Formula; Space group; Theory; Remark; net spin moment [Bohr magnetons per atom]
Ba8Co8O23; Amm2; DFT (r2SCAN); the magnetic order is undecided; 0.06
Y3Mg13; Im-3m; DFT-PBE; -; 0.00
Li2Cu3Al; Pmmm; DFT (r2SCAN); -; 0.00
Tl2HgSb2Te5; Cm; r2SCAN+rVV10; -; 0.00
LaCuSeS; P1; DFT (r2SCAN); -; 0.00
PbO; Cmcm; DFT-PBE; -; 0.00
Ce2Re3Si5; P4/mnc; DFT (r2SCAN); -; 0.00
CaBeAsH; P3m1; DFT-PBE; -; 0.00